First-principles data

formula & symmetry & theory & mean free path of conduction electrons at room temperature with the r2SCAN meta-GGA [nm] \\
\hline
LuAg2In & Fm-3m, #225 & phonons alone in r²SCAN, at 300 K & 9.2 \\
Ni5Al4Sn & P4/mmm & phonons alone in r²SCAN, at 300 K & 10.8 \\
Mo3SiP2 & P-62m, #189 & phonons alone in r²SCAN, at 300 K & 7.1 \\
ordered Ba0.5Sr0.5Cu & P-6m2, #187 & phonons alone in r²SCAN, at 300 K & 11.3 \\
B2 FeSi & - & phonons alone in r²SCAN, at 300 K & 68.7 \\
CaF & P4/nmm, #129 & phonons alone in r²SCAN, at 300 K & 38.4 \\
Pd5Tl2Se2 & P4/mmm & phonons alone in r²SCAN, at 300 K & 4.4 \\
ordered Zr0.5Ti1.5As & I4/mmm, #139 & phonons alone in r²SCAN, at 300 K & 7.2 \\